Compound & Space group & Theory & Average of the 4 shortest interatomic distances from the P site [Å] \\
\hline
GaAl5P6 & Cm & DFT-PBEsol & 2.367 \\